With DFT-r2SCAN, we obtain for monoclinic Fe2Zn3GeS8 (space group Pc) a volume of 20.9 Å³/atom.

With r2SCAN+U+rVV10, we obtain for Fe8O9(OH)6 (space group Pm) a bulk modulus of 136 GPa.

With DFT-r2SCAN, we obtain for the (10-13) surface of Sc2VFe3 (space group P63/mmc) a surface energy of 2.05 J/m2.

Calculations on orthorhombic Pd2C (space group Pmmn) with DFT-r2SCAN (remark: the magnetic order is undecided) yield a largest atomic moment of 0.29 μB, a magnetisation of 0.16 T, a size of the spin polarisation at Fermi level of 47 % and a lead of parallel spins over the best other order of 0.0 meV per magnetic atom.

With r2SCAN+rVV10, we obtain for cubic silver astatide (AgAt) (space group Fm-3m) a shear modulus of 13 GPa and a Young's modulus of 36 GPa.

With optB86b-vdW, we obtain for Be2PdBr4Cl2 (space group C2/m) a formation energy of -0.97 eV/atom.

With DFT-r2SCAN, we obtain for orthorhombic Zr3InN5 (space group Cmcm) a density of 6.83 g/cm³, an energy above competing phases of 90 meV/atom and a cohesive energy of 6.16 eV/atom.

Calculations on orthorhombic NbPdO4 (space group Pnna) with DFT-r2SCAN yield a formation energy of -1.82 eV/atom.